{"formula": "gaseous Cr(dmamp)3", "case": "dmamp: 1-dimethylamino-2-methyl-2-propoxo", "xc": "PBE0-D3(BJ)", "shortest Cr-O distance (centre to ligand) [Å]": 1.893, "longest Cr-O distance (centre to ligand) [Å]": 1.925, "shortest Cr-N distance (centre to ligand) [Å]": 2.210, "longest Cr-N distance (centre to ligand) [Å]": 2.294, "intrinsic atomic orbital charge on the central Cr [e]": 1.41, "Bader charge on the central Cr [e]": 1.82}
{"formula": "gaseous CrO2Me2⁺", "case": "doublet, rearranged, cation of: dimethyldioxochromium", "xc": "ωB97X-D3(BJ)", "shortest Cr-O distance [Å]": 1.512, "shortest Cr-C distance [Å]": 1.939}
{"formula": "gaseous CrO3⁺", "case": "doublet, cation of: chromium trioxide", "xc": "ωB97X-D3(BJ)", "shortest Cr-O distance (center to ligand) [Å]": 1.523, "longest Cr-O distance (center to ligand) [Å]": 1.694, "smallest O-Cr-O angle [degrees]": 108, "largest O-Cr-O angle [degrees]": 110}